Calculated properties

formula	symmetry	case	method	remark	result
germanium	Fd-3m	under uniaxial compression along [111], all other stress components relaxed	HSE06 on r²SCAN geometries	on a coarse k-mesh that may miss the band edges	Eg at σ_max(r2SCAN) 0.00 eV
amorphous 1:1:2 indium-gallium-zinc oxide	-	In atom (neighbours O at 2.06, 2.10, 2.12, 2.27, 2.32 and 2.58 Å; nearest metal Zn at 2.97 Å; 3.65 Å from the defect) at interstitial H (charge 0; as H on metal; nearest metals Zn at 1.8 Å, Zn at 1.8 Å, Ga at 2.5 Å, Zn at 2.9 Å and Zn at 3.0 Å)	LAK on r²SCAN geometries	a learned potential made the glass; the structure isn't a minimum in HSE06; the isotropic part lacks core polarization; this form is never the stable one in HSE06	isotropic ¹¹⁵In HFCC -14.7 MHz; ¹¹⁵In hyperfine coupling tensor principal component (smallest in magnitude) -14.2 MHz; A_mid(¹¹⁵In) (hyperfine principal value of intermediate magnitude) -14.7 MHz; strongest principal hyperfine coupling to the indium-115 nucleus -15.2 MHz
gas-phase reaction Si(CH3)3(OC(CF3)(CHC(CF3)(O))) → Si(CH3)3(OH) + CF3CCC(CF3)O	-	-	RPBE//PBE0-D3(BJ)	the same calculation in ωB97M-V missed its lab check on main-group barriers	single-step activation enthalpy at 298 K 281.2 kJ/mol
ZrO2, non-polar orthorhombic phase (Pbcn), Mo on 12.5% and compensating vacancies on 6.25% of cation sites	-	no applied stress, one SQS realization with cell contents Zr26Mo4O64	r²SCAN+rVV10	not checked against measurements	ΔE vs. Pca2_1 19.4 meV per formula unit
otherwise H-covered Si(001)-2×1 with rebonded SB steps	-	reaction Cl* + H* → HCl(g) (recombinative desorption) at the two atoms of the upper terrace's last dimer (Si-Cl and Si-H), 4.73 nm² cell	r²SCAN+rVV10	this method missed its lab check on barriers; a bare dimer is flat rather than buckled in some state	activation energy 2.72 eV; reverse barrier height with respect to the products in their adsorbed state 0.03 eV; overall energy barrier including desorption (largest rise from any state to a later one) 2.94 eV
amorphous 1:3:6 indium-gallium-zinc oxide	-	In atom (bonded to 5 O; 3.18 Å from the defect) at interstitial H (charge +1; as a hydroxyl; nearest metals Zn at 2.2 Å, Zn at 2.4 Å, Zn at 2.4 Å, Ga at 2.6 Å and Zn at 2.8 Å)	LAK on r²SCAN geometries	such values missed their lab check, which had only other elements; a learned potential made the glass; includes a lasting rearrangement of the glass	C_Q(¹¹⁵In) 256 MHz
second intermediate in the aqueous cleavage of the Al-O bond of Al(OH)2(H2O)-OSi(OH)3 (a cluster model of a silicate of Al) by HF2⁻	-	3 further explicit waters, etchant at 1 mol/L, a path on which the metal first binds the new group; at this point: with the bond whole and a new group other than water on the metal	ωB97M-V/SMD//B3LYP-D4	-	bond order (Wiberg) of the Al–O linkage to the departing fragment 0.58; central Al atomic charge (IAO) 1.60 e; charge of the departing O atom in the intrinsic atomic orbital basis -1.07 e
clean Cu(111)	-	reaction HfCp(NMe2)3 → Hf(C5H5)(NMe2)2* + NMe2* (HfCp(NMe2)3 = (cyclopentadienyl)tris(dimethylamido)hafnium) at a full inhibitor layer of hexafluoroacetylacetone (enol) (bound by Hhfac → C5HO2F6* + ½ H2; 2.7 per nm²), less one molecule per cell,, A = 1.48 nm², P = 10 Pa	transition-state theory on optB88-vdW//r²SCAN+rVV10	not checked against measurements; an unconfirmed saddle; the inhibitors move aside, over an unknown barrier; with estimated vibrations	log10 of the first-order rate constant for reaction of the adsorbed species, in s⁻¹, at 250 °C -5.1